chalcopyrite BeCN₂ (carriers: holes) was studied in a thermal average over PBEsol's bands (fitted to HSE06's), where its holes' conductivity mass on HSE06's bands equals 0.686 mₑ. NaLa₂Ga₃GeAs₄O₂ (P3m1) (temperature: 300) was studied in r²SCAN (remark: without scattering by electrons), where its lattice thermal conductivity in its best direction at 300 K by the Boltzmann equation in r2SCAN equals 7.37 W/(m K), its mean lattice thermal conductivity with one isotope of each element at 300 K by the Boltzmann equation in r2SCAN equals 5.21 W/(m K), its lattice thermal conductivity along a at 300 K by the Boltzmann equation in r2SCAN equals 7.37 W/(m K), its lattice thermal conductivity along b at 300 K by the Boltzmann equation in r2SCAN equals 7.37 W/(m K) and its lattice thermal conductivity along c at 300 K by the Boltzmann equation in r2SCAN equals 0.76 W/(m K). Within GGA-PBEsol, a (111)-oriented Hf₃ZrB₄N surface (Pmmm) is found to have a work function of 3.77 eV. Within r²SCAN, ZnBeS₂ (I4̄2d) is found to have a shear modulus of 50 GPa and a Young's modulus of 126 GPa.